Simulation summary

r²SCAN gives the zinc cobalt oxide Zn3CoO4 in No. 31 a net magnetic moment of 0.00 μB per atom.